| formula | case | functional | remark | ΔE, separated reactants → adsorbed products [eV] | reaction energy between isolated reactants and isolated products [eV] |
|---|---|---|---|---|---|
| clean a-HfO2 surface | reaction Ru(tmm)(CO)3 → Ru(tmm)(CO)2* + CO (Ru(tmm)(CO)3 = tricarbonyl(trimethylenemethane)ruthenium) at a full inhibitor layer of aniline (bound by aniline → C6H6N* + H*; 1.7 per nm²), in-plane cell area 1.19 nm² | ωB97M-V//r2SCAN+rVV10 | not checked against measurements; one patch of a glass that a learned potential made | 0.26 | 0.38 |